Calculated properties

When BiTiLaO<sub>6</sub> (space group P312) is calculated with r2SCAN+rVV10, the electron effective mass is 0.63 m_0.

We ran r2SCAN+D4 on In<sub>2</sub>Na<sub>2</sub>OSe<sub>3</sub> (space group C2) and found that its electron effective mass is 0.24 m_0.

We ran mBEEF on YLiTe<sub>2</sub> (space group I4<sub>1</sub>/amd) and found that its electron effective mass is 0.37 m_0.

When Zr<sub>2</sub>S<sub>3</sub>Se (space group Pm) is calculated with rVV10, the electron effective mass is 0.60 m_0.

We ran DFT-r2SCAN on Zn<sub>3</sub>BeS<sub>4</sub> (space group P-43m) and found that its electron effective mass is 0.25 m_0.

We ran DFT-r2SCAN on Sr<sub>4</sub>SeS<sub>2</sub>Te (space group Pmmm) (remark: doubtful) and found that its electron effective mass is 0.38 m_0.

We ran DFT-PBEsol on Zn<sub>5</sub>MgTe<sub>6</sub> (space group P3m1) and found that its electron effective mass is 0.10 m_0.

We ran DFT-PBEsol on Sn<sub>2</sub>Mg<sub>3</sub>Se<sub>5</sub> (space group R-3m) and found that its electron effective mass is 0.25 m_0.

We ran DFT-HSE06 on Bi<sub>3</sub>AgO<sub>6</sub> (space group P2/m) and found that its electron effective mass is 0.95 m_0.

When IrCuGeS<sub>4</sub> (space group Imma) is calculated with optB88-vdW, the electron effective mass is 0.43 m_0.

When InGa4PAs4 (space group R3m) is calculated with DFT-r2SCAN, the electron effective mass is 0.05 m_0.

We ran DFT-r2SCAN on NbSc<sub>2</sub>KO<sub>6</sub> (space group R3) (remark: doubtful) and found that its electron effective mass is 3.46 m_0.